Interstitial Cu in Ca3Sc4O9 (C2/m) was studied in a hydrogen-like model (on r2SCAN's band mass) (remark: a hydrogen-like estimate), where its defect donor level below the conduction band edge equals 0.03 eV.